Calculations on the (110) surface of Ca4AuSnN2 in Amm2 (7.1 Å film) with v2-sregTM yield a work function φ of 3.4 eV.